Calculated properties

[rev-vdW-DF2] Mn in place of one Ru atom 0.8 Å below the stepped Ru(10-15) surface: Mn height above the topmost atoms of the clean surface = -0.73 Å, deviation of the manganese atom from the regular lattice position = 0.03 Å, Mn–Ru nearest-neighbour distance = 2.59 Å, partial charge on Mn from Bader analysis = 0.52 e, maximum host-atom displacement = 0.03 Å